First-principles data

| compound | symmetry | functional | in-plane electron effective mass m*ab [m₀] | me* along c [m₀] |
|---|---|---|---|---|
| Cs2BaP2O6 | R-3m, #166 | r²SCAN | 0.61 | 0.53 |